{"compound": "gaseous SiBrCl3", "method": "PBE0-D3(BJ)", "bond length d(Si–Cl) [Å]": 2.02, "bond length d(Si–Br) [Å]": 2.18}
{"compound": "amorphous oxide with a metal composition of In:Ga:Zn = 2:1:2", "system": "O vacancy (charge +1; the missing O was bonded to 1 In, 1 Ga and 1 Zn; nearest metals Ga at 1.7 Å, Zn at 2.0 Å, In at 2.1 Å, In at 3.3 Å and Zn at 3.4 Å)", "method": "LAK on r2SCAN geometries", "remark": "not checked against measurements; a learned potential made the glass; the structure isn't a minimum in HSE06; this form is never the stable one in HSE06", "In, Ga and H hyperfine-induced ESR width (SD of the full spectrum about its centre) [mT]": 48.9, "standard deviation of the complete electron paramagnetic resonance line shape from hyperfine coupling to all indium, gallium and hydrogen nuclei but the single largest contributor [mT]": 14.3, "spin PR (fraction of the ~160-atom supercell)": 0.065}
{"compound": "otherwise H-covered 4H-SiC(000-1)", "system": "reaction PH2* → PH* + H* (decomposition of an adsorbed fragment; the group's H moves to a surface C atom that is two bonds from its site) at two neighbouring top atoms (C-PH2 and bare C), 0.98 nm² cell", "method": "transition-state theory on RPBE//r2SCAN+rVV10", "remark": "r2SCAN+rVV10 missed its lab check on barriers", "log10 of the rate coefficient for crossing the barrier, in s⁻¹, at 1100 °C": 11.4, "log10 of the rate coefficient for crossing the barrier, in s⁻¹, at 1350 °C": 11.6, "log10 of the rate coefficient for crossing the barrier, in s⁻¹, at 1600 °C": 11.8}
{"compound": "Pt in place of one Si atom 1.5 Å below the Si-terminated IrSi(011) surface", "system": "axes b < a < c", "method": "BEEF-vdW on rescaled rev-vdW-DF2 geometries", "remark": "the same calculation in rev-vdW-DF2 missed its lab check on pure metals; reference state: a whole plane shifted sideways, so it may depend on the slab's size", "solute segregation energy (zero at the corresponding site 4.5 Å deep, negative where this site is more stable) [eV]": -0.53}
{"compound": "the gas-phase protolysis Ir(CH2CHCH2)(CO)3 + HCl → IrCl(CO)3 + CH3CHCH2", "method": "transition-state theory with Eckart tunneling on PW6B95-D3(BJ)//ωB97X-D3(BJ)", "remark": "the same calculation in ωB97M-V missed its lab check on rates; part of the path wasn't followed, so the barrier may be higher", "log10 of the high-pressure-limit rate constant (cm³ molecule⁻¹ s⁻¹) at 100 °C": -19.2, "log10 of the high-pressure-limit rate constant (cm³ molecule⁻¹ s⁻¹) at 200 °C": -18.0, "log10 of the high-pressure-limit rate constant (cm³ molecule⁻¹ s⁻¹) at 300 °C": -17.1, "log10 of the high-pressure-limit rate constant (cm³ molecule⁻¹ s⁻¹) at 400 °C": -16.5}
{"compound": "the gas-phase dissociative electron attachment e⁻ + Fe(O2CH) → Fe + O2CH⁻", "method": "r2SCAN-D4//ωB97X-D3(BJ)", "remark": "not checked against measurements; a ground state's spin is unsure", "0 K thermochemical threshold energy [eV]": 0.61}
{"compound": "a-SiO2/a-InGaZnO4 stack", "system": "Zn atom (bonded to 5 O at 1.96 to 2.28 Å; 0.3 Å into the amorphous InGaZnO4 from the interface) in a stack", "method": "PBEsol ΔSCF on HSE06 geometries", "remark": "atoms' shifts narrowly missed their lab check; one small model of the interface", "Zn 2p binding energy shift relative to the average inside the amorphous InGaZnO4 [eV]": -0.01, "Zn 2p XPS shift (initial-state part, referenced to the average peak position inside the amorphous InGaZnO4 film) [eV]": -0.29, "Zn 2p final-state shift vs. the mean BE inside the a-InGaZnO4 layer [eV]": 0.28}
{"compound": "indium gallium oxide (amorphous, 1 In per 5 Ga)", "system": "Ga atom (bonded to 4 O; 3.80 Å from the defect) at an O vacancy (charge +2; the missing O was bonded to 1 In and 2 Ga; nearest metals Ga at 2.0 Å, In at 2.4 Å, Ga at 2.5 Å, Ga at 3.4 Å and Ga at 3.7 Å)", "method": "DFT (r2SCAN)", "remark": "not checked against measurements; a learned potential made the glass; the structure isn't a minimum in HSE06; includes a lasting rearrangement of the glass; without the cell's charged background, about 0.2 eV higher per unit of positive charge; with the core hole its sign may differ", "initial-state Ga 1s binding energy relative to the average for gallium in the defect-free film [eV]": 0.54, "initial-state Ga 1s core-level binding energy shift relative to the same atom in the defect-free structure [eV]": 0.32}
{"compound": "gas-phase ion-pair formation e⁻ + YCl2(OMe) → YCl(OMe)⁺ + Cl⁻ + e⁻", "method": "PBE0-D3(BJ)//ωB97X-D3(BJ)", "remark": "not checked against measurements", "0 K thermochemical threshold energy [eV]": 7.67}
{"compound": "Si(110) slab with H atoms on the remaining surface sites", "system": "band of the Si-Si stretch of SiH3 bonded to Si (mixed with the Ge-Si stretch of SiH2 bonded to Ge and Si; one mode per cell) at the reacting site after the step Si2H6(g) → Si2H5* + H* (at two bonded surface atoms (bare Ge and bare Ge)), in-plane cell area of 1.3 nm²", "method": "rev-vdW-DF2", "remark": "not checked against measurements; the product may have lower forms", "infrared intensity I⊥ (per cell, field perpendicular to the surface plane) [km/mol]": 0.9}
{"compound": "amorphous oxide with a metal composition of In:Ga:Zn = 4:2:3", "system": "In atom (neighbours O at 2.13, 2.14, 2.18, 2.20, 2.20 and 2.26 Å; nearest metal Ga at 3.04 Å; 3.17 Å from the defect) at interstitial H (charge +1; as a hydroxyl; nearest metals Ga at 2.4 Å, In at 2.7 Å, Ga at 2.8 Å, In at 2.8 Å and In at 2.8 Å)", "method": "LAK on r2SCAN geometries", "remark": "such values missed their lab check, which had only other elements; a learned potential made the glass; the sign means little, as η is near 1", "quadrupole coupling constant C_Q of ¹¹⁵In [MHz]": -39, "EFG asymmetry parameter η": 0.96}
{"compound": "the gas-phase dissociative electron attachment e⁻ + ZnCl(NEtMe) → Zn(NEtMe) + Cl⁻", "method": "r2SCAN-D4//ωB97X-D3(BJ)", "remark": "not checked against measurements", "0 K thermochemical threshold energy [eV]": 1.02}
{"compound": "IGZO", "space_group": "P2/m, #10", "system": "defect pair of the O self-interstitial and H at an interstitial site, Ga and Zn ordered in rows, charge +1, on the O site with 1 Ga at 1.94 Å and 3 In at 2.21 to 2.23 Å, atom: Ga with 5 O at 1.86 to 2.11 Å, 2.4 Å from the defect", "method": "r2SCAN ΔSCF", "remark": "such values missed their lab check, which had only other elements", "Ga 2p core-level shift (CLS) referenced to the ideal bulk crystal [eV]": 0.61, "Ga 2p initial-state CLS vs. defect-free bulk [eV]": 0.60, "final-state term of the Ga 2p CLS (referenced to the defect-free bulk) [eV]": 0.01}
{"compound": "SiO2/Si(111)", "system": "O vacancy (charge 0; 5.6 Å into the amorphous SiO2 from the interface; nearest its centre are Si at 1.2 Å, Si at 1.3 Å and O at 2.3 Å) in a stack", "method": "PBEsol on HSE06 geometries", "remark": "atoms' shifts narrowly missed their lab check; one small model of the interface", "initial-state Si 2p XPS shift produced by the defect at a single atomic site 3.3 Å from its center [eV]": 0.01, "initial-state Si 2p XPS shift produced by the defect at a single atomic site 3.6 Å from its center [eV]": -0.07, "initial-state Si 2p XPS shift produced by the defect at a single atomic site 3.7 Å from its center [eV]": -0.04, "initial-state O 1s XPS shift produced by the defect at a single atomic site 3.7 Å from its center [eV]": 0.03}
{"compound": "wurtzite zinc(II) oxide", "space_group": "P6_3mc, #186", "system": "defect pair of H at an interstitial site and a vacancy on the O sublattice, spin-polarized, total moment 0 μB at charge state +3 and 1 μB at charge state +2, not the lowest-energy structure but a metastable one at charge state +3", "method": "DFT (r2SCAN)", "remark": "one charge is never the lowest (negative U); the pair isn't bound at some charges; one vibration describes it poorly; such barriers missed their lab check, and real ones can be far lower", "classical barrier for hole capture at charge state +2 (configuration-coordinate diagram) [eV]": 0.15}
{"compound": "substitutional S at a lattice site 4.0 Å below the stepped Mo(321) surface", "method": "RPBE on rescaled rev-vdW-DF2 geometries", "remark": "the same calculation in rev-vdW-DF2 missed its lab check on pure metals", "E_f(S_Mo) referenced to H2S(g) − H2(g) and solid Mo [eV]": 1.84}